Computed values

Task: estimate the HSE06-D3(BJ)//r2SCAN+rVV10 result for the etch step (*N)2(*NH)SiH + HCl(g) → (*N)2(*NH)SiCl + H2(g) (HCl replacing H) on β-Si3N4(0001) with 6.0 Si-H and 6.0 NH per nm² (1.50 nm² cell).
Answer: lowest unoccupied level of the slab (after the step, with any gaseous product gone, relative to vacuum) -0.99 eV

Q: What does HSE06-D3(BJ)//r2SCAN+rVV10 give for the etch step (*Ge)SiHF2 → *GeH + SiF2(g) (SiF2 leaving) on Ge(111) surface with each topmost Ge atom bonded to one H atom (1.25 nm² cell) (remark: its k-points omit Γ, so the gap may be too wide)?
A: The lowest unoccupied level of the slab (after the step, with any gaseous product gone, relative to vacuum) is -3.06 eV.

Q: What does HSE06-D3(BJ)//r2SCAN+rVV10 give for the reaction Si-H* + Si3H8 → Si-SiH2(SiH3)* + SiH4 (ligand exchange on a hydrogen-ended surface) on Si(100)-(2×1) with a monolayer of hydrogen (one H on every dimerized Si) (1.18 nm² cell) (remark: its k-points omit Γ, so the gap may be too wide)?
A: The lowest unoccupied level of the slab (after the step, with any gaseous product gone, relative to vacuum) is -3.37 eV.

Task: estimate the HSE06-D3(BJ)//r2SCAN+rVV10 result for the reaction O-H* + (O)2SiH2* → (O)3SiH* + H2 (later ligand exchange; following O-H* + SiH2Cl2 → O-SiH2Cl* + HCl and then O-H* + O-SiH2Cl* → (O)2SiH2* + HCl; the grafted Si is bonded to two O of the surface) on hydroxylated α-Al2O3(0001), with 15.3 bridging OH per nm² (1.37 nm² cell).
Answer: lowest unoccupied level of the slab (after the step, with any gaseous product gone, relative to vacuum) -0.70 eV

Q: What does HSE06-D3(BJ)//r2SCAN+rVV10 give for the reaction Zn-O-H* + AlMe3 → Zn-O-AlMe2* + CH4 (next cycle's ligand exchange; following O-H* + ZnMe2 → O-ZnMe* + CH4 and then O-ZnMe* + H2O → O-Zn(OH)* + CH4; the grafted Zn is bonded to one O and one OH of the surface) on (101) surface of α-cristobalite SiO₂ with 4.9 Q³ silanols per nm² (1.63 nm² cell)?
A: The lowest unoccupied level of the slab (after the step, with any gaseous product gone, relative to vacuum) is -1.66 eV.

Task: estimate the r2SCAN+rVV10 result for the reaction F* + H* → HF(g) (recombinative desorption) at the two atoms of one dimer (Si-F and Ge-H) on otherwise Cl-terminated Si(001)-(2×1) (2.36 nm² cell) (remark: its k-points omit Γ, so the gap may be too wide).
Answer: lowest unoccupied level of the slab (after the step, with any gaseous product gone, relative to vacuum) -4.97 eV